Simulation summary

With r2SCAN+rVV10, we obtain for Cs2CeHoSe4 [P-3m1] an electron effective mass in the ab plane of 0.79 m0 and a me* along c of 0.74 m0.

Calculations on InRb6P3 [P1] with r2SCAN+rVV10 yield an electron effective mass along a direction 4° from [1−10] of 0.22 m0, an electron effective mass along a direction 3° from [110] of 0.23 m0 and an electron m* at 3° relative to the a–b plane normal of 0.35 m0.

With r2SCAN, we obtain for BiLuO3 [C2/c] an electron effective mass along a direction 8° from [10−1] of 0.45 m0, an effective mass of electrons along the crystallographic b axis of 0.71 m0 and an electron effective mass along a direction 7° from [101] of 0.93 m0.

Calculations on Al2CO [R-3m] with r2SCAN yield an electron effective mass in the ab plane of 0.40 m0 and a me* along c of 0.22 m0.

Calculations on Li2CoSnO4 [C2] with r2SCAN+U yield an electron m* at 2° relative to the a–b plane normal of 0.50 m0 and an electron effective mass perpendicular to that direction of 0.40 m0.

Calculations on C10H13ClN4O [Cc] with r2SCAN+rVV10 yield an electron eff. mass (7° off the (100) normal) of 7.9 m0, an effective mass of electrons along the crystallographic b axis of 13 m0 and an electron effective mass in a direction tilted 7 degrees from the c axis of 16 m0.

With r2SCAN, we obtain for BiYO4 [C2/c] a me* along c of 0.32 m0, an effective mass of electrons along the crystallographic b axis of 0.42 m0 and a me* (⊥ bc) of 0.46 m0.

Calculations on MnAcIO6 [P312] with r2SCAN yield an electron effective mass in the ab plane of 0.66 m0 and a me* along c of 0.61 m0.